| formula | space group | functional | remark | formation energy from the elements [eV per atom] |
|---|---|---|---|---|
| Ti3Hf | P63/mmc | revPBE | doubtful: it includes the strain energy of another functional's geometry | 0.0 |
| TaSiC2 | R3m, rhombohedral | revTPSS | doubtful: it includes the strain energy of another functional's geometry | 0.0 |